Computed values

theta-alumina in C2/m, no. 12, aluminum–oxygen divacancy by hybrid DFT (HSE06) => pairing energy for neutral pair from neutral constituents (positive = bound) 7.29 eV